Simulation summary

r2SCAN gives rhombohedral LaO6SbSc2 (R32, no. 155) (at 12 gigapascals) a harmonic mean of the directional hole effective masses of 1.133 mₑ.
PBE+D3(BJ) gives CuBiF4 (R-3m) (remark: doubtful) a harmonic mean of the directional hole effective masses of 6.232 mₑ.
r2SCAN predicts that LaAl2BiO6 (R32) has a harmonic mean of the directional hole effective masses of 1.716 mₑ.
PBE predicts that MgB2ZrO6 (R-3) has a harmonic mean of the directional hole effective masses of 2.263 mₑ.
AM05 gives monoclinic ordered MgI0.25Br1.75 (Cm, no. 8) (remark: doubtful) a harmonic mean of the directional hole effective masses of 1.123 mₑ.
PBE predicts that a sheet of YInTe2Cl2 (+1.2% biaxial strain in its plane) has a harmonic mean of the directional hole effective masses of 0.739 mₑ, an E_strain of 1.281 meV per atom and a mean in-plane 2D stress (positive = tensile) of 0.347 N/m.
PBEsol+U predicts that an isolated sheet of Cl2I2MnPb (isotropic in-plane strain of +4.8%) (remark: doubtful) has a harmonic mean of the directional hole effective masses of 1.104 mₑ.
PBEsol gives monoclinic Al4O8Si (C2/m, no. 12) (at 1.5 gigapascals) a harmonic mean of the directional hole effective masses of 5.479 mₑ.